First-principles data

At the r2SCAN level, TiB2C2 (Pnnm) shows a net magnetic moment μ of 0.0 Bohr magnetons per atom.